Within HSE06, Al1 Cu4 Ti1 [Cmmm] (remark: doubtful: it includes the strain energy of another functional's geometry) is found to have a heat of formation of -0.2 eV atom⁻¹.
Within RPA@r2SCAN, La1 Pt1 Te1 [P-6m2] is found to have a heat of formation of -1.2 eV atom⁻¹.
Within r2SCAN+D4, RbCd2BO3Br2 [R32] is found to have a heat of formation of -1.8 eV atom⁻¹.
Within MACE-MPA-0 (machine-learned potential), K2CaCd2Te4 [C2/m] is found to have a heat of formation of -1.0 eV atom⁻¹.
Within SevenNet-0+D3(BJ) (machine-learned potential), Al3InO4Cl4 [Fmm2] is found to have a heat of formation of -2.2 eV atom⁻¹.
ordered AlP0.4As0.4Sb0.2 [I-4m2] was studied in r²SCAN, where its heat of formation equals -0.6 eV atom⁻¹.
Within LDA, As1 P1 Sc2 Se8 [C2] is found to have a heat of formation of -0.6 eV atom⁻¹.
GeZr2C3 [P3m1] was studied in r²SCAN, where its heat of formation equals -0.1 eV atom⁻¹.
B2NP [P3m1] was studied in PBEsol, where its heat of formation equals -0.3 eV atom⁻¹.
Within r²SCAN, ordered Ta0.5Nb0.5SiP [P4mm] is found to have a heat of formation of -0.7 eV atom⁻¹.
Within r2SCAN+rVV10, Ga2O [P63mc] is found to have a heat of formation of -0.8 eV atom⁻¹. Experimentally, Ga2O (phase not stated) has a formation enthalpy of -347.5 kJ/mol (298 K).
Within HSE06, Cu1 Sn1 [Cmcm] (remark: doubtful: it includes the strain energy of another functional's geometry) is found to have a heat of formation of 0.0 eV atom⁻¹.
HfSnSSe3 [P3m1] was studied in r2SCAN+D3(BJ), where its heat of formation equals -1.0 eV atom⁻¹.
Within r2SCAN+SOC, Ag4CuSi [P4/mmm] is found to have a heat of formation of 0.3 eV atom⁻¹.
Ge1 Si3 Ta1 W1 [Amm2] was studied in r2SCAN+SOC, where its heat of formation equals -0.2 eV atom⁻¹.
Fe1 O6 Sn2 Zn1 [R3] was studied in r²SCAN, where its heat of formation equals -1.6 eV atom⁻¹.
Within MS-B86bl, ordered AuBr0.5I0.5 [P42cm] (remark: doubtful: it includes the strain energy of another functional's geometry) is found to have a heat of formation of 0.0 eV atom⁻¹.
Na1 P1 Zn1 [P-6m2] was studied in AM05, where its heat of formation equals -0.4 eV atom⁻¹.
Within MS-PBEl, F4 O2 Rb2 Te1 [I4/m] is found to have a heat of formation of -2.0 eV atom⁻¹.
Within PBEsol, Al1 Cu1 Pt2 [P4/mmm] is found to have a heat of formation of -0.7 eV atom⁻¹.
Within SCAN, Ba1 O3 Sb1 [R-3] (remark: doubtful: it includes the strain energy of another functional's geometry) is found to have a heat of formation of -2.3 eV atom⁻¹.
Within r²SCAN, Ca1 F8 Pb3 [Pm-3m] is found to have a heat of formation of -3.0 eV atom⁻¹.
Within r²SCAN, La1 Mg2 Zn2 [I4/mmm] is found to have a heat of formation of -0.3 eV atom⁻¹.
Within PBEsol, As1 Ga1 In2 Sb2 [P-4m2] is found to have a heat of formation of -0.1 eV atom⁻¹.
Within r2SCAN+rVV10, Co2 Mn1 Sn4 [R-3m] is found to have a heat of formation of 0.2 eV atom⁻¹.
Within optB88-vdW, Ge1 Na1 P1 [R3m] is found to have a heat of formation of -0.3 eV atom⁻¹.
Within PET-OMat-S (machine-learned potential), Ca3MgTe4 [P-43m] is found to have a heat of formation of -1.3 eV atom⁻¹.
Ag1 Cu3 Pt2 [P3m1] was studied in r2SCAN-L, where its heat of formation equals -0.1 eV atom⁻¹.
Mg2Zn2S3Te [R3m] was studied in HSE06, where its heat of formation equals -1.1 eV atom⁻¹.
In1 Pt3 [Cmmm] was studied in RPA@r2SCAN, where its heat of formation equals -0.4 eV atom⁻¹.
Within PBEsol, Cu1 Ga1 Mg1 [I4mm] is found to have a heat of formation of -0.1 eV atom⁻¹.
C1 Cl2 La2 [P-3m1] was studied in r2SCAN+D3(BJ), where its heat of formation equals -1.7 eV atom⁻¹.